First-principles data

Task: estimate the DFT (PBEsol) result for Fe3CoB4 (space group Pm) (-1.2% uniaxial strain along [010]).
Answer: total magnetic moment per atom 0.41 μB/atom

Q: What does r2SCAN meta-GGA give for Co1 Cs1 F6 Y1 (space group P2_1/m, No. 11)?
A: The total magnetic moment per atom is 0.33 μB/atom.

Q: What does DFT (PBE) give for Fe1 Mn3 Zn4 (space group P4/mmm, No. 123) ((001) biaxial strain, ε∥ = +3%, ε⊥ = 0)?
A: The total magnetic moment per atom is 1.39 μB/atom.

Task: estimate the DFT (PBEsol) result for Pd1 Pt1 Si1 V1 (space group Pmc2_1, No. 26).
Answer: total magnetic moment per atom 0.30 μB/atom

Task: estimate the DFT (PBEsol) result for Fe13Mn3 (space group P4/mmm) (-0.75% biaxial strain in the (001) plane).
Answer: total magnetic moment per atom 1.87 μB/atom

Task: estimate the DFT (PBE) result for CoPb2TeO6 (space group Fm-3m) (+3% biaxial strain in the (001) plane, other dimensions held) (remark: not the ground state).
Answer: total magnetic moment per atom 0.30 μB/atom

Q: What does DFT (PBE) give for B2 NiMn (at 8 gigapascals)?
A: The total magnetic moment per atom is 2.15 μB/atom.

Task: estimate the DFT (PBE) result for FeNbAs2Cl2 (space group P-6m2).
Answer: total magnetic moment per atom 0.04 μB/atom